Formula; Symmetry; Theory; Remark; Energy relative to the composition-weighted average of MgTiO₃ and MgGeO₃ in their R-3 forms [meV atom⁻¹]
Mg₂TiGeO₆; R3; DFT-LDA; doubtful: it includes the strain energy of another functional's geometry; 26.24